Simulation summary

We ran BEEF-vdW on TiCo5(100) in No. 65 (3.5 Å thick layer) (remark: doubtful) and found that its electronic DOS in a window of about ±0.2 eV centered on the Fermi energy is 1.195 states/eV per atom, its spin polarization P close to the Fermi level is -57.96 % and its largest atomic spin magnetic moment is 1.664 μB.

We ran PBEsol on a neutral nickel antisite on the cobalt site (next to 4 Co, 4 Mn and 4 Ni) in Mn2Co3Ni3 in No. 99 (32-atom simulation cell) and found that its electronic DOS in a window of about ±0.4 eV centered on the Fermi energy is 1.346 states/eV per atom, its spin polarization P close to the Fermi level is 35.01 %, its net μ_spin per cell is 26.4 μB and its largest atomic spin magnetic moment is 2.701 μB.

When La2PuB6C3 in No. 166 is calculated with HSE06 (remark: not the ground state), the magnetic moment per atom is 0.41 μ_B/atom.

When V2SnO6(11-20) in No. 162 (9.7 Å thick layer) is calculated with PBEsol, the magnetic moment per atom is 0.11 μ_B/atom.

We ran HSE06 on Na2AgAuTe2 in No. 187 (remark: doubtful: it includes the strain energy of another functional's geometry) and found that its heat of formation is -0.63 eV atom⁻¹.

When palladium on the iridium site in ScIr2In in No. 123 (substituted fraction x = 1/16) is calculated with HSE06, the ΔE_sub is -0.25 eV.

When Cs4TeSSe4 in Cm is calculated with PBEsol, the volume per atom is 36.8 A^3/atom.

When a neutral vacant strontium site (site 1 of 3) in Sr3CaFe4O12 in No. 38 (40-atom simulation cell) is calculated with r2SCAN, the mean outward NN displacement Δr around the defect is 0.054 Å and the largest host-atom relaxation distance is 0.116 Å.

When IrRh2CoAl4 in No. 166 is calculated with r2SCAN+rVV10 (remark: doubtful: it includes the strain energy of another functional's geometry), the heat of formation is -0.95 eV atom⁻¹.

We ran PBEsol on TiNb2 in No. 139 and found that its electronic DOS in a window of about ±0.4 eV centered on the Fermi energy is 1.561 states/eV per atom.

When Cs2CuAuBr6 in I4/mmm is calculated with PET-OMAD-S+D3(BJ) (machine-learned potential), the volume per atom is 28.9 A^3/atom.

We ran PET-MAD-S 1.6 (machine-learned potential) on the (100) surface of Mg2Cd2HgTe5 in Imm2 (9.2 Å film) and found that its surface energy is 0.31 J m⁻².